Calculated properties

Task: estimate the r²SCAN-D4//ωB97X-D3(BJ) result for the gas-phase bond fission of MoO₂I yielding MoOI + O (remark: not checked against measurements).
Answer: bond dissociation energy at 0 K 6.47 eV

Task: estimate the PBE0-D3(BJ)//ωB97X-D3(BJ) result for the gas-phase dissociation C2H → CH + C (parent molecule: ethynyl radical) (remark: not checked against measurements).
Answer: bond dissociation energy at 0 K 7.73 eV

Q: What does ωB97M-V//ωB97X-D3(BJ) give for the gas-phase dissociation SiCl3(OtBu) → SiCl3 + OtBu (remark: not checked against measurements)?
A: The bond dissociation energy at 0 K is 5.14 eV.

Task: estimate the PBE0-D3(BJ)//ωB97X-D3(BJ) result for MoBr(CO)₄(g) dissociating to MoBr(CO)₃(g) and CO(g) (remark: not checked against measurements).
Answer: bond dissociation energy at 0 K 1.17 eV